{"compound": "thermal ALD of Mo on Mo(110) from Mo((CH3)3CN)2Cl2, then HI, then H2", "system": "doses: 10 Pa for 2 s then 100 Pa for 10 s then 100 Pa for 10 s, with 5 s purges", "method": "a mean-field microkinetic model on r2SCAN+rVV10//rev-vdW-DF2 (worse than guessing on published processes)", "remark": "this model missed its lab check; the model has no sink for the precursor's carbon, so any that stays limits growth; no growth of Mo, with solid MoC favoured; that may be false, as this functional puts deposition too far uphill; not yet steady", "net Mo growth per cycle at 300 °C [atoms/nm²]": 0.00, "net Mo growth per cycle at 400 °C [atoms/nm²]": 0.014}
{"compound": "thermal ALD of Mo3Si on Si-terminated Mo3Si(110) from MoBr4, then SiH2Cl2", "system": "doses: 10 Pa for 2 s then 100 Pa for 10 s, with 5 s purges", "method": "a mean-field microkinetic model on RPBE//rev-vdW-DF2 (worse than guessing on published processes)", "remark": "this model missed its lab check; growth from the precursor alone may be false; some by-products' volatility is assumed; self-limited growth, off the film's composition", "net Mo growth per cycle at 100 °C [atoms/nm²]": 1.3, "net Si growth per cycle at 100 °C [atoms/nm²]": 2.6}